DFT results

crystal & symmetry & theory & enthalpy of formation [eV/atom] \\
\hline
Na6NiCl8 & Fm-3m & r2SCAN+U & -1.87 \\
HfNiB3 & Cmcm, orthorhombic & DFT (r2SCAN) & -0.64 \\
Pd12In3Ge & P4/mmm, tetragonal & DFT (r2SCAN) & -0.44 \\
C10H16N4O5 & C2/c, monoclinic & r2SCAN+rVV10 & -0.43 \\
OsCl2F2 & Cmmm, orthorhombic & r2SCAN+rVV10 & -1.31 \\
BaSr2Ca9 & P4/mmm, tetragonal & DFT (r2SCAN) & 0.02 \\
Tl2CuGeCl6 & Fm-3m, cubic & DFT (r2SCAN) & -0.99 \\
BaRhPuS3 & Cmcm, orthorhombic & DFT (r2SCAN) & -1.76 \\
CsRbCdGe & Amm2, orthorhombic & DFT (r2SCAN) & -0.19 \\
FrMgP & P4/nmm & r2SCAN+rVV10 & -0.77 \\
Tl2CuF8 & C2/m, monoclinic & DFT (r2SCAN) & -1.94 \\
La2CoAgIn & P4/mmm & DFT (r2SCAN) & -0.21 \\
RbCuMnS3 & P21/m & DFT (r2SCAN) & -0.87 \\
C10H10N6O & C2/c & r2SCAN+rVV10 & -0.05 \\
Hf3Pd3Sb4 & I-43d, cubic & DFT (r2SCAN) & -0.63 \\
BaLa2Mn2O7 & I4/mmm, tetragonal & r2SCAN+U & -3.02 \\
C10H10V & P21/c, monoclinic & r2SCAN+rVV10 & -0.02 \\
SrBeGe2O6 & C2/c, monoclinic & DFT (r2SCAN) & -2.35 \\
Ba2AlCr2F11 & P32 & r2SCAN+U & -3.59 \\
FePt6Ga & P4/mmm, tetragonal & DFT (r2SCAN) & -0.38 \\
CaAu4ZnIn2 & R-3m, rhombohedral & DFT (r2SCAN) & -0.41 \\
In2CrVO6 & R3, rhombohedral & r2SCAN+U & -2.15 \\
Ti3Sn2V(PO4)6 & R3, rhombohedral & r2SCAN+U & -2.62 \\
Hf3Se4 & P63/m, hexagonal & DFT (r2SCAN) & -1.38 \\
AmZr2F11 & Ibam, orthorhombic & DFT (r2SCAN) & -4.03 \\
CsTlSnCl6 & P312 & r2SCAN+rVV10 & -1.48 \\
KAgTeI6 & P312, trigonal & r2SCAN+rVV10 & -0.47 \\
C18H20MnN4O6S2 & P-1 & r2SCAN+rVV10 & -0.33 \\
NaZnPO4 & P21/c, monoclinic & DFT (r2SCAN) & -2.27 \\
CaLaAuIn & F-43m, cubic & DFT (r2SCAN) & -0.71 \\
Pt5Cu6Au & Cmmm, orthorhombic & DFT (r2SCAN) & -0.15 \\
ordered Zr0.5Ti0.5B2 & Immm, orthorhombic & DFT (r2SCAN) & -1.04 \\